DFT results

chalcopyrite CdP2Sn (1 0 2) (I-42d) by the study of adsorption in HSE06 (starting from r2SCAN+rVV10's structures) → adsorption energy of CO by HSE06 -0.86 eV